LaMgAu4Zn2 (R-3m) by r2SCAN → electrons per atom (filled shells, Zn 3d) 10, band centre from the Fermi level (filled shells, Zn 3d) -7.59 eV
C₁₀H₆N₂S₃ (P2₁, #4) by r²SCAN+rVV10 → electrons per atom (filled shells, C 2p) 2.7, band centre from the valence band top (filled shells, C 2p) -5.60 eV, electrons per atom (filled shells, H 1s) 0.7, band centre from the valence band top (filled shells, H 1s) -6.86 eV, electrons per atom (filled shells, N 2p) 3.3, band centre from the valence band top (filled shells, N 2p) -5.20 eV
Ba₃O₇Pd₂ (I4/mmm, #139) by r2SCAN → shear modulus 57.7 GPa, Young's modulus 149 GPa, Poisson ratio 0.29, density 6.96 g/cm³, hydrostatic bulk modulus 117 GPa, universal anisotropy index 0.20
PSU (P4/nmm, #129) by r2SCAN → interband ε2 (0.5 eV) 26, interband ε2 (0.75 eV) 22, interband ε2 (1 eV) 26, interband ε2 (1.25 eV) 16, interband ε2 (1.5 eV) 12, interband ε2 (2 eV) 7.2
CHfNi (P6̄2m, #189) by r2SCAN → resistivity times mean free path along worst axis 90.3 ×10⁻¹⁶ Ω m²
Na3ScRh2O6 (C2/m) by r2SCAN → mean Bader charge (Na) 0.87 e, mean Bader charge (Sc) 2.06 e, mean Bader charge (Rh) 1.27 e, mean Bader charge (O) -1.20 e
CuRhSr (C2/m, #12) by r2SCAN → nearest neighbours (Cu–Cu) 2.45 Å, nearest neighbours (Rh–Cu) 2.48 Å, nearest neighbours (Sr–Cu) 3.10 Å
Y6RuZn5 (Cmmm) by r2SCAN → electrons per atom (filled shells, Y 4d) 2.4, band centre from the Fermi level (filled shells, Y 4d) -1.78 eV, electrons per atom (filled shells, Ru 4d) 7.6, band centre from the Fermi level (filled shells, Ru 4d) -1.78 eV, electrons per atom (filled shells, Zn 3d) 9.9, band centre from the Fermi level (filled shells, Zn 3d) -7.22 eV
H₄La₂Se (R3̄m, #166) by r2SCAN → electrons per atom (filled shells, Se 4p) 4.6, band centre from the valence band top (filled shells, Se 4p) -1.79 eV
Br₂F₆K₃Os (C2/m, #12) by r2SCAN → mean Bader charge (K) 0.88 e, mean Bader charge (Os) 2.76 e, mean Bader charge (Br) -0.82 e, mean Bader charge (F) -0.62 e
NbRu₄Sc₃ (I4/mmm, #139) by r2SCAN → bulk modulus 179 GPa
AlNOZn (Pca2₁, #29) by r2SCAN → shear modulus 82.1 GPa, Young's modulus 213 GPa, Poisson ratio 0.30, density 4.61 g/cm³, hydrostatic bulk modulus 177 GPa, universal anisotropy index 0.14